LDA predicts that Sb₂AsPO₁₀ (C2, #5) (remark: doubtful: it includes the strain energy of another functional's geometry) has an energy of mixing ΔE_mix (reference states: SbPO₅ and SbAsO₅, both in space group C2/c) of 7.505 meV atom⁻¹.